compound, system, theory, remark, "interlayer relaxation between cation layers 1 and 2 relative to the bulk (numbered from the surface, averaged over both faces) [%]", "interlayer relaxation between cation layers 2 and 3 relative to the bulk (numbered from the surface, averaged over both faces) [%]", "interlayer relaxation between cation layers 3 and 4 relative to the bulk (numbered from the surface, averaged over both faces) [%]"
free-standing (001) slab of tetragonal (P42/nmc) HfO2 with 6 cation layers, "indexed on a 3.6 × 3.6 × 5.2 Å cell, 2×1 cell, bare", r2SCAN+rVV10, this method missed its lab check; it may have no barrier to the lower form; only metastable, 3.2, 0.8, 0.7